With r2SCAN on r2SCAN+rVV10 geometries, we obtain for a Cl atom (bonded to Si of the surface) of reacted BCl3 (split into BCl2 (on Ge) and Cl (on Si)) on p(2×2) asymmetric-dimer phase of clean Si0.5Ge0.5(100) (adsorbate coverage of 0.82 per nm²) (remark: one random arrangement of the alloy; other products may be lower) a ground-state Bader charge of Cl of -0.77 e, a Bader charge on Cl in the core-hole state, including the charge of the hole of -0.03 e and a change in adsorbate Bader electron population from the ground state to the core-hole state (overestimates electron transfer) of 0.21.